Calculations on a pair made of Ca incorporated on the Ga sublattice and Li in an interstitial position ($\mathrm{Ca_{Ga}}$–$\mathrm{Li_{i}}$) in hexagonal gallium nitride (charge +1, spin 1/2, about Cs symmetry, nucleus: Ca with 5 N at 2.17 to 2.88 Å and 1 Li at 2.47 Å, part of the defect, 2.17 Å from the atom with the most spin) with r²SCAN on HSE06 geometries yield a ⁴³Ca quadrupolar coupling constant C$_{Q}$ of 0.92 MHz and a net spin within the atom's Voronoi cell of 0.042 electrons.